First-principles data

| Crystal | Space group | Functional | Result |
|---|---|---|---|
| Cs₃KAu₂AsP | Pm, no. 6 | r²SCAN | volume 35 Å³ per atom |
| AgLaO₂ | P6₃/mmc, no. 194 | r2SCANh | calculated smallest direct gap 3.065 eV |